Simulation summary

rhombohedral Ge3Si5Sn2 in R3m by PBEsol -> ΔHf 0.11 eV per atom